Computed values

vdW-DF2 predicts that Zr(NEtMe)4 adsorbed on bare Ti(0001) (coverage 0.64 per nm², intact) (remark: at best metastable, as a reacted form is lower in r2SCAN+rVV10) has a shortest adsorbate–surface Zr–Ti distance of 3.05 Å.
r²SCAN predicts that mode I cleavage on (010) in molybdenum hemicarbide (Mo2C) [Pbcn] (ζ-Fe2N-type structure, axes a < c < b, cut between atomic planes 1.54 Å apart, with Mo and C outermost on both sides) (remark: r2SCAN probably overstates the clean faces' magnetism) has a rigid decohesion energy at an opening of 1.4 Å of 5.212 J m-2, a rigid decohesion energy at an opening of 1.9 Å of 6.238 J m-2, a rigid decohesion energy at an opening of 2.6 Å of 6.897 J m-2, a rigid decohesion energy at an opening of 3.6 Å of 7.226 J m-2 and an unrelaxed cleavage energy at full separation of 7.330 J m-2.
RPBE//r²SCAN+rVV10 gives the reaction N-TaCl4* + H → N-TaCl3* + HCl (ligand's removal by a hydrogen atom; following N-H* + TaCl5 → N-TaCl4* + HCl; the grafted Ta is bonded to one N of the surface) on θ-TaN(0001), with a full layer of NH in the places of the next N (0.89 nm² cell) (remark: not checked against measurements; its electronic state is in doubt) an E_ads before reaction (negative = bound) of 0.08 eV.
HSE06 on r²SCAN geometries gives an O atom (bonded to 2 In and 1 Ga; 2.54 Å from the defect) at an O vacancy holding one H (charge +1; as H on metal; the missing O was bonded to 1 In and 2 Ga; nearest metals In at 1.6 Å, Ga at 1.9 Å, Ga at 3.2 Å, In at 3.2 Å and Ga at 3.3 Å) in amorphous oxide of In and Ga in the atomic ratio 2:1 (remark: such values missed their lab check; a learned potential made the glass; includes a lasting rearrangement of the glass) a ¹⁷O NMR quadrupolar coupling parameter C_Q of 5.73 MHz.
TASK predicts that missing N atom near the interface of a HfO2 film on GaN(0001) (6.2 Å into the GaN from interface 2, the N face, (000-1), of GaN against HfO2, at a site bonded to 4 Ga) (remark: one site in one model; the same calculation in HSE06 missed its lab check) has an effective U for charge state +2 of -0.21 eV, an effective U for charge state +1 of 2.72 eV and an effective U for charge state 0 of -0.01 eV.
r²SCAN predicts that an O atom (bonded to 3 In and 1 Zn; 3.32 Å from the defect) at an O vacancy holding one H (charge +1; as H on metal; the missing O was bonded to 3 In; nearest metals In at 2.0 Å, In at 2.1 Å, In at 2.4 Å, Ga at 3.1 Å and Zn at 3.3 Å) in a-In–Ga–Zn–O with cation ratio In:Ga:Zn = 2:3:1 (remark: such values missed their lab check; a learned potential made the glass) has a ¹⁷O NMR quadrupolar coupling parameter C_Q of -2.27 MHz and an EFG asymmetry parameter η of 0.56.
HSE06 + one-dimensional multiphonon theory predicts that the hydrogen-vacancy pair (H_i–V_O) in quartz (silicon(IV) oxide) [P3_221] (net spin 1 μB at charge 0 and 0 μB at charge -1, in a metastable form at charge 0) (remark: one charge is never the lowest (negative U); one vibration describes it poorly; near or past the s-wave limit, so it only shows fast capture; such values missed their lab check badly, and real capture can be far faster) has a direct multiphonon electron capture cross-section at room temperature, charge state 0 of 8.5e-13 cm², a direct multiphonon electron capture cross-section at 150 K, charge state 0 of 1.2e-12 cm², a direct multiphonon electron capture cross-section at 450 K, charge state 0 of 6.5e-13 cm², a direct multiphonon rate coefficient for electron capture at room temperature into the defect with initial charge q = 0 of 1.4e-05 cm³/s and a local Arrhenius activation energy of the electron-capture cross-section σ_n at about 300 K, trap charge 0 before capture of -0.02 eV.
detailed balance with unit sticking on rev-vdW-DF2 gives Ni(PF3)4(ads) on NiAl(110) with Al/Ni termination (remark: this method missed its lab check on binding energies) a common logarithm of the desorption rate coefficient k_des in s⁻¹ at 200 °C of 12.9, a common logarithm of the desorption rate coefficient k_des in s⁻¹ at 300 °C of 13.5 and a common logarithm of the desorption rate coefficient k_des in s⁻¹ at 400 °C of 13.9.
HISS + transition-state theory with a kT/h prefactor predicts that Ge dangling bond back-bonded to two Ge and one O near the Al2O3/Ge(001) interface (0.3 Å into the Ge from interface 2, the lower (001) face of Ge against Al2O3, total charge 0, reaction: Ge-H + HF → Ge-F + H2) (remark: one path at one site in one model; the products have a lower arrangement; not checked against measurements) has a base-10 logarithm of the reverse rate constant (s⁻¹) including zero-point energy at 125 °C of 4.3 and a base-10 logarithm of the reverse rate constant (s⁻¹) including zero-point energy at 400 °C of 8.1.
RPBE ΔSCF on r²SCAN+rVV10 geometries predicts that a surface Mo atom (bonded to 10 Mo, and to 2 C and O of the adsorbate; 0.1 Å above the adsorbate-free surface's top heavy atom) beside intact adsorbed Ru(acac)3 on adsorbate-free Mo(110) (coverage 0.65 per nm²) (remark: its lab check passed, but had no case like this; partly dissociated, with a bond stretched by over 18%; at best metastable, as a reacted form is lower) has a Mo 3d5/2 core-level binding energy relative to E_F (calibrated against one experimental peak) of 227.83 eV and an E_B(Mo 3d5/2) − E_B(substrate Mo 3d5/2) of -0.06 eV.
G0W0@ωB97X-D3(BJ)//ωB97X-D3(BJ) predicts that gaseous Te(SiMe3)Cl (name: chloro(trimethylsilyl)tellurium) (remark: not checked against measurements) has an ionization energy of occupied level 2, counted from the highest, degenerate levels grouped of 9.6 eV, an ionization energy of occupied level 3, counted from the highest, degenerate levels grouped of 11.4 eV, an ionization energy of occupied level 4, counted from the highest, degenerate levels grouped of 11.9 eV, an ionization energy of occupied level 5, counted from the highest, degenerate levels grouped of 12.6 eV, an ionization energy of occupied level 6, counted from the highest, degenerate levels grouped of 14.0 eV and an ionization energy of occupied level 7, counted from the highest, degenerate levels grouped of 14.3 eV.
transition-state theory on r²SCAN+rVV10 predicts that the reaction Si-O + H2O → Si-OH + H-O of one molecule with one Si-O bond in TiSi2O6 in non-crystalline form (at one 1.64 Å bond picked for a low product, with the attacked Si bonded to 4 O, and the leaving O to 1 Si and 1 Ti at an angle of 140° to the bond) (remark: not checked against measurements; a learned potential made the glass; other bonds change too; includes the molecule's move from another atom, where it may react more easily; no tunnelling or back reaction) has a log10 of the frequency factor in s⁻¹ at 25 °C, zero-point term included of 13.7, a log10 of the frequency factor in s⁻¹ at 400 °C, zero-point term included of 13.3 and a log10 of the frequency factor in s⁻¹ at 900 °C, zero-point term included of 13.2.
HSE gives the vacancy-niobium pair (V_O–Nb_Hf) in baddeleyite-type hafnium(IV) oxide (charge 0, spin 1/2, on the O site with 4 Hf at a mean 2.20 Å, about C1 symmetry, nucleus: O with 1 Nb at 2.04 Å and 2 Hf at 2.05 to 2.11 Å, 2.04 Å from the atom with the most spin) an isotropic ¹⁷O hyperfine constant A_iso of 1.67 MHz, an A_dip(¹⁷O) (A∥ = A_iso + 2A_dip) of -5.27 MHz, a net spin within the atom's Voronoi cell of 0.048 electrons and a p-orbital spin population in the atom's PAW sphere of 0.014 electrons.
r²SCAN+rVV10 predicts that the band of the antisymmetric C-H stretch of CH3 bonded to Si (6 modes per cell) at the reacting site before the step O-SiMe3* + AlMe3 → O-AlMe2* + SiMe4 (earlier: SiMe3(NMe2) binds at O-H and loses NMe2 as HNMe2) on hydroxylated α-Al2O3(0001), with 15.3 bridging OH per nm² (1.4 nm² cell) (remark: not checked against measurements) has a surface-normal component of the infrared intensity per cell of 32 km/mol.
ωB97X-D3(BJ) predicts that the gas-phase protolysis Ru(C2H5)Cp(CO)2 + CH3CH2OH → Ru(CH3CH2O)(C2H5)(CO)2 + CpH has an interatomic distance R(Ru-O) of the newly created bond in the first product of 1.89 Å, a Mayer bond order (MBO) of the newly formed Ru–O bond in the first product of 0.69, a net atomic charge of Ru in the first product by Hirshfeld partitioning of 0.44 e, a distance between the newly bonded H and C atoms in the second product of 1.11 Å and a Mayer bond order of the new H-C bond in the second product of 0.92.
HISS predicts that oxygen vacancy with incorporated sulfur near the interface between amorphous La2O3 and the amorphous SiO2 beneath it (0.5 Å into the amorphous La2O3 from interface 1) (remark: one site in one model; a metastable level in HSE06; the same calculation in HSE06 missed its lab check) has a +1/0 trap level above the valence band edge of amorphous La2O3 of 1.32 eV.
RPBE//rev-vdW-DF2 predicts that the surface step AlCl3* + CuI* → AlCl3I* + Cu* on the Al/Cu-terminated (101) surface of θ-CuAl2 (remark: only an estimate, as no saddle converged; further bonds break past the saddle) has an activation energy relative to the separately adsorbed reactants of 0.96 eV.
GGA-PBEsol gives Sc- and H-doped o-ZrO2 (Pca2₁), Sc on 6.25% of cation sites and H on 3.12% of anion sites (stress-free, one quasi-random Zr30Sc2O62H2 cell) (remark: not checked against measurements) a Hill-averaged bulk modulus of 203 GPa and a Hill average of the shear modulus, μ_H of 100 GPa.
HSE06 ΔSCF on r²SCAN+rVV10 geometries predicts that a surface Si atom (bonded to 3 C, and to C and Zn of the adsorbate; level with the adsorbate-free surface's top heavy atom) beside reacted ZnEt2 (split into C2H5Zn (on C and Si) and C2H5 (on Si)) on bare 4H-SiC(11-20) (coverage 0.93 per nm²) (remark: its lab check passed, but had no case like this; other products may be lower) has a Si 2p3/2 core-level binding energy (CLBE, from the surface's pre-adsorption vacuum level, aligned to one measured peak) of 105.33 eV and an E_B(Si 2p3/2) − E_B(substrate Si 2p3/2) of -0.23 eV.
r²SCAN+rVV10//rev-vdW-DF2 gives the reaction Ni(tmeda)(C2H5)Cl* → Ni(tmeda)(C2H4)Cl* + H* on Ni(111) (tmeda: tetramethylethylenediamine) (remark: this method puts whole depositions too far uphill) a ΔE_rxn (species adsorbed separately) of -0.53 eV.
r²SCAN on HSE06 geometries gives Mn on Ga's site next to a vacancy of N in wurtzite GaN [P63mc] (charge +2, spin 3/2, about Cs symmetry, nucleus: Mn with 3 N at 1.90 to 1.91 Å, part of the defect and with the most spin) (remark: may be spin-contaminated) a net spin within the atom's Voronoi cell of 3.561 electrons.
DFT-LDA gives the layered Ruddlesden-Popper perovskite Ba4Ti3O10 (stress-free, space group Fmm2, the ideal Ruddlesden-Popper cell's axes a ≤ b, single domain at 0 K and fixed strain) (remark: the same calculation in r2SCAN+rVV10 missed its lab check; functionals disagree over twofold along one direction; the cell is polar, so this may be a frozen ferroelectric's response) a minimum eigenvalue of the total (electronic + ionic) dielectric tensor of 37.1, an intermediate principal component of the diagonalized static dielectric tensor of 99.5 and a maximum static dielectric eigenvalue ε_max of 156.
RPBE gives a single adsorbed tungsten atom on (111)-oriented rhodium strained 3% in biaxial tension (remark: not checked against measurements) a minimum activation energy for surface diffusion by hopping of 0.433 eV.
PBE0-D3(BJ)/SMD//B3LYP-D4 gives H3O⁺-mediated Si–Ge bond hydrolysis in SiH(GeH3)(OH)–GeH3 (SiGe cluster model) in aqueous solution (3 further explicit waters, etchant at 1 mol/L, direct path with no adduct) (remark: this method missed its lab check; in ωB97M-V/SMD it lies below a neighboring minimum, so is no barrier from that side; probably too high, as the hydronium must stay beside the bond) a relative Gibbs energy of TS2 (2 H transfers, 25 °C, separated reactants = 0) of 105.6 kJ mol⁻¹.
TASK on r²SCAN+rVV10 geometries predicts that 2H-WSe2 (P63/mmc) with a substitutional Tc_W density of 6.7×10²⁰ cm⁻³ (4.17% of the W sublattice) (bulk layered crystal, periodic array of neutral dopants, at the undoped r2SCAN+rVV10 lattice, site symmetry mm2, no spin-orbit coupling) (remark: not checked against measurements; another form is close in energy, and other methods may prefer it) has a calculated mean energy of the in-gap dopant band (majority spin, VBM = 0) of 0.83 eV, a calculated lower edge of the spin-up (majority) impurity band in the bandgap relative to E_V of 0.67 eV, a calculated top of the majority-spin in-gap impurity band relative to the VBM of 0.90 eV, a fractional occupation of the majority-spin impurity band in the band gap of 100 %, a percentage technetium character of the dopant-induced in-gap band in the majority spin channel of 32 % and a total projected weight on Tc's neighbors of the in-gap impurity states in the majority spin channel of 15 %.
DD-PBE0 on HSE06 geometries predicts that the hydrogen-lanthanum pair (H_i–La_Zr) in hafnium zirconate (HfZrO4) [Pc] (polar orthorhombic phase, Hf and Zr in alternate (001) planes, charge +1, spin 1/2, about C1 symmetry, nucleus: O with 1 Zr at 2.13 Å, 2 Hf at 2.15 to 2.24 Å and 1 La at 2.46 Å, 4.68 Å from the atom with the most spin) (remark: a lower, rearranged state exists) has an isotropic ¹⁷O hyperfine constant A_iso of -3.32 MHz, an A_dip(¹⁷O) (A∥ = A_iso + 2A_dip) of -2.88 MHz, a ¹⁷O quadrupole coupling constant of -1.75 MHz and a net spin within the atom's Voronoi cell of 0.016 electrons.
ωB97X-D3(BJ) predicts that gaseous WBrF5 has a dipole moment μ of 1.01 D.
r²SCAN with semicore states predicts that an O atom (bonded to 3 Ga at 1.85 to 1.87 Å) (the higher in coupling of 2 such) in amorphous In-Ga oxide (In:Ga = 1:5) (defect-free, quenched sample 3) (remark: such values missed their lab check; a learned potential made the glass) has a ¹⁷O NMR quadrupolar coupling parameter C_Q of 7.04 MHz.
LAK on r²SCAN geometries gives Ti_Zn-doped Zn2SnO4 (P4122) at 6.25% site fraction, 1.5×10²¹ Ti/cm³ (periodic array of neutral dopants, site beside 6 O, at the undoped r2SCAN lattice, site symmetry 2, no spin-orbit coupling) (remark: the same calculation in HSE06 missed its lab check) a Burstein–Moss shift of the undoped host at the same electron concentration in the rigid-band approximation of 1.357 eV, an optical mass for the same number of electrons added to the frozen bands of the undoped host of 0.466 m_0 and a bare plasma frequency ω_p of the pristine host under rigid-band n-type doping to the same carrier density of 2.14 eV.
HSE predicts that the iron-carbon pair (Fe_Ga–C_O) in β-gallium sesquioxide [C2/m] (in its lowest form at each charge) (remark: the pair may not be bound; not checked against measurements) has a trap level E_t − E_v (+/0) of 2.69 eV, a pressure coefficient of the (+1/0) transition level relative to the valence band maximum of 6 meV/GPa and a pressure coefficient of the (+1/0) transition level relative to the conduction band, as depth below the CBM of 40 meV/GPa.
r²SCAN+rVV10 predicts that the removal of one surface atom as SiH3(g) on H-terminated Si(111) (one H per top Si atom) with 3.5 H per nm² additionally adsorbed (1.15 nm² cell) (remark: not checked against measurements; a rebuilt layer, which a real surface needn't reach; an upper bound) has an E_removal (easiest site found, any ligands from the surface) of 3.01 eV.
optB88-vdW//rev-vdW-DF2 predicts that Hf(CH3O)(MeCp)2(CH3) adsorbed on Si-terminated HfSi(210) (axes b < c < a) (remark: the same calculation in rev-vdW-DF2 missed its lab check on binding energies) has a G_ads (harmonic), 10 Pa, 200 °C of -0.30 eV, a G_ads (harmonic), 10 Pa, 300 °C of 0.05 eV and a G_ads (harmonic), 10 Pa, 400 °C of 0.40 eV.